{"compound": "PdAuSb₂", "space_group": "P-3m1", "system": "external pressure of 4 GPa", "method": "PBEsol+DMFT", "max. long-lived d moment (PM state) [μ_B]": 0.014, "highest instantaneous on-site magnetic moment of the d electrons [μ_B]": 0.722, "quasi-particle mass in units of the bare band mass": 1.006}